## La2Au4ZnAl3 (P-4m2, no. 115)
r2SCAN results
volume per atom: 20.8 A^3/atom

## Sr2Pd6GeSb (C2/m)
r2SCAN results
volume per atom: 21.8 A^3/atom

## TaVSi2As2 (P4mm, no. 99)
r2SCAN results
volume per atom: 15.2 A^3/atom

## Ag3MnCl7 (Cm, no. 8)
r2SCAN+U+rVV10 results
volume per atom: 24.2 A^3/atom